Simulation summary

When RuPtGeSi (Pmc2₁) is calculated with DFT (PBEsol), the mean atomic volume is 14.6 Å3/atom.